First-principles data

Compound & Symmetry & System & Method & Remark & Result \\
\hline
Hf$_{2}$ZrTiO$_{8}$ & #65 & (010) biaxial strain, ε = +2.4% & PBEsol & without LO-TO splitting & highest optical phonon frequency at Γ 766 cm⁻¹ \\
sodium lanthanum titanate & #225 & - & revPBE & - & theoretical E$_{g}$^dir 1.897 eV \\